PBE0-D3(BJ) gives the gas-phase reaction Hf(NEtMe)4 → HfH(NEtMe)3 + MeN=CHMe (remark: not checked against measurements) a ΔH_rxn at 298 K of 172.9 kJ mol⁻¹ and a ΔS of reaction at T = 298 K and p = 1 bar of 179 J/(mol K). harmonic transition-state theory on optB88-vdW//rev-vdW-DF2 predicts that *CNH₂ → *CNH + *H on t-MoSi₂(112) (tetragonal phase, Si-terminated) (remark: the same calculation in rev-vdW-DF2 missed its lab check on barriers) has a log10 kf(200 °C) in s⁻¹ of 1.7, a log10 kf(300 °C) in s⁻¹ of 3.7, a log10 kf(400 °C) in s⁻¹ of 5.1 and a log10 of the reverse rate constant in s⁻¹ at 300 °C, per site at unit coverages of 2.0. PBEsol ΔSCF on r2SCAN+rVV10 geometries gives an I atom (bonded to Hf, and to 3 W of the surface; one of 2 alike) of intact adsorbed HfI4 on bare W(110) (coverage 0.88 per nm²) (remark: not checked against measurements; partly dissociated, with a bond stretched by over 18%) a BE(I 3d5/2) + Φ(adsorbate-free surface) − BE(I 3d5/2, I bonded to Hf in HfI₄ gas) of -0.91 eV. HSE06 on r2SCAN+rVV10 geometries predicts that Ti-doped t-ZrO₂ (P42/nmc, 18.8% Ti on cation sites) (fully relaxed, single Zr₂₆Ti₆O₆₄ SQS) (remark: the same calculation in r2SCAN+rVV10 missed its lab check; the tetragonal cell is distorted, and is tetragonal only on average) has an E − E_Pca2_1 of -6.1 meV per formula unit. r2SCAN predicts that W at the coincidence interface of Rh(111) with Si-terminated 3C-SiC(111) (one solute atom per 0.75 nm², matched at 4:3 surface cells, rotated by 30°, SiC strained by 0.7% and 0.7%) (remark: not checked against measurements; an idealized interface, with no sites tried inside the SiC; the conductor would break within itself first; includes a transfer of charge that parted faces wouldn't have) has a fracture-surface segregation energy of a solute from a substitutional site in bulk Rh to the SiC fracture surface, negative if bound of 3.43 eV. LC-ωPBE-D3(BJ)/SMD//B3LYP-D4 gives the B(OH)₂-OSi(OH)₃ + H₃PO₄ reaction in water (B–O cleavage, borosilicate glass cluster model) (explicit solvation by 2 further H2O, 1 mol dm⁻³ etchant, by an associative mechanism) (remark: this method missed its lab check) a G_rel of the reactant complex (RC) at 25 °C, with the infinitely separated reactants set to zero of 14.7 kJ mol⁻¹, a Gibbs free energy of the first transition state (B-O bond formation) relative to the separated reactants at 25 °C of 33.0 kJ mol⁻¹, a G(first intermediate, adduct) − G(separated reactants) at 25 °C of 22.0 kJ mol⁻¹, a ΔG(IM2) relative to isolated reactants (adduct, T = 25 °C) of 41.2 kJ mol⁻¹, a ΔG(TS3, B–O cleavage) vs. separated reactants at 25 °C of 54.1 kJ mol⁻¹ and a ΔGPC relative to isolated reactants (T = 25 °C) of 30.8 kJ mol⁻¹. PBE0-D3(BJ)//ωB97X-D3(BJ) gives the gas-phase ion-pair formation e⁻ + BMe3(AsH3) → BMe2(AsH3)⁺ + CH3⁻ + e⁻ (remark: not checked against measurements) a thermochemical reaction threshold ΔE(0 K) of 9.26 eV. LAK ΔSCF on r2SCAN geometries gives an In atom (with a share of the trapped electrons; neighbours O at 2.16, 2.20, 2.25 and 2.27 Å; nearest metal In at 2.78 Å; 1.99 Å from the defect) at an O vacancy holding one H (charge -1; as H on metal; the missing O was bonded to 3 In; nearest metals In at 1.8 Å, In at 2.0 Å, In at 2.5 Å, Zn at 2.6 Å and In at 3.6 Å) in amorphous In-Ga-Zn oxide (In:Ga:Zn = 3:1:1) (remark: not checked against measurements; a learned potential made the glass; metals trap two of the electrons, and in HSE06 such forms are almost never as stable as charge +1; without the cell's charged background, about 0.2 eV higher per unit of positive charge) a XPS chemical shift ΔEb of the In 3d level relative to its mean in the defect-free film of -0.33 eV.